Computed values

Within r²SCAN, ZrScV10 (C2/m) is found to have a ⟨d⟩ from the Sc site to its 14 NNs of 2.921 angstrom.